First-principles data

Fr3H2F (Immm)
functional: r²SCAN+rVV10
ΔHf: -1.09 eV per atom

Co5Ir (C2/m, No. 12)
functional: r2SCAN
ΔHf: 0.01 eV per atom

YMg7Cu5 (Imm2, No. 44)
functional: r2SCAN
ΔHf: -0.08 eV per atom

BaPdCuGa (R3m, No. 160)
functional: r2SCAN
ΔHf: -0.48 eV per atom

KThP3O10 (P2_12_12_1, No. 19)
functional: r2SCAN
ΔHf: -2.83 eV per atom

Sc2AsTe (R3m, No. 160)
functional: r2SCAN
ΔHf: -1.47 eV per atom

V6FeRu5 (Immm, No. 71)
functional: r2SCAN
ΔHf: -0.28 eV per atom

MnTiTaO6 (P42nm)
functional: r²SCAN+U
ΔHf: -2.90 eV per atom

C15H12CuIN2O (P-1, No. 2)
functional: r²SCAN+rVV10
ΔHf: -0.06 eV per atom

YInBi2 (P4/mmm, No. 123)
functional: r²SCAN+rVV10
ΔHf: -0.49 eV per atom

LiPaNi4 (F-43m, No. 216)
functional: r2SCAN
ΔHf: -0.34 eV per atom

C3H3N5O4 (P21/c)
functional: r²SCAN+rVV10
ΔHf: -0.08 eV per atom